formula & symmetry & case & expt. & method & result \\
\hline
Al3 Nb1 Pt3 Ti1 & Pmm2, #25 & - & - & DFT-PBEsol & volume 15.2 Å^3/atom \\
Mn1 Se4 Sn1 & P2/m, #10 & +−+− spin arrangement & - & DFT (LDA) & net spin moment 0.00 μB per atom \\
Fe1 Pd1 S2 & P-6m2, #187 & at the lattice parameters of VPdS$_2$ & - & PBEsol+SOC & mean density of states in a window of roughly ±0.2 eV centred on E$_F$ 0.708 states/eV per atom; largest on-site spin moment 1.999 μB; maximum absolute m$_{orb}$ over all atomic sites 0.041 μB \\
Cd2 Mg1 Se4 Sn1 & Imm2, #44 & - & - & r2SCAN+rVV10 & E$_{form}$ -0.45 eV/atom \\
Cs2 O6 Rb1 Rh1 & Fm-3m, #225 & - & - & DFT (LDA) & E$_{form}$ -1.12 eV/atom \\
Mn3Ge & Pm-3m & - & Mn3Ge (D0_22, I4/mmm): saturation moment per atom = 0.23 μB (298 K, composition Mn3.4Ge) & WC & net spin moment 1.25 μB per atom \\
Nb5 Se4 & I4/m, #87 & +1% (110) biaxial strain & - & DFT-PBEsol & volume 18.6 Å^3/atom \\
Ag1 Po2 Y1 & R-3m, #166 & - & - & DFT-PBEsol & elastic constant C$_{33}$ 69.50 GPa; elastic constant C$_{44}$ 14.36 GPa; VRH Poisson's ratio 0.356; longitudinal acoustic velocity (polycrystalline average) 2.968 km s⁻¹; aggregate shear-wave velocity V$_S$ 1.401 km s⁻¹; elastic Debye temperature θ$_D$ 151.2 K \\
Mg2CdO3 & P2/m & - & - & hybrid DFT (HSE06) & theoretical bandgap energy 3.14 eV \\
ordered In$_{0.25}$Al$_{0.75}$Sb$_{0.25}$As$_{0.75}$ & P1, #1 & - & - & LC-ωPBE & theoretical bandgap energy 5.73 eV \\
Cu2 S1 Si1 Te3 Zn1 & Pc, #7 & - & - & hybrid DFT (HSE06) & mean distance between the zinc site and the 4 closest atoms 2.618 Å \\
MgZn3Hg2Te6 & C2 & - & - & revM11 & theoretical bandgap energy 5.54 eV \\
InSnO3 & P-31m & - & - & SevenNet-0 (machine-learned potential) & bulk modulus B 65 GPa \\
Ca1 Ga2 Se2 Te2 & Cccm, #66 & +3.6% (001) biaxial strain & - & hybrid DFT (HSE06) & theoretical bandgap energy 1.76 eV \\
Ti2SiMoC4 & C2/m & - & - & r2SCAN+D3(BJ) & volume 9.6 Å^3/atom \\
Mo1 Pt1 Ti2 & P4/mmm, #123 & - & - & optB88-vdW & VRH Poisson's ratio 0.396; longitudinal acoustic velocity (polycrystalline average) 4.904 km s⁻¹; aggregate shear-wave velocity V$_S$ 2.038 km s⁻¹; elastic Debye temperature θ$_D$ 273.6 K \\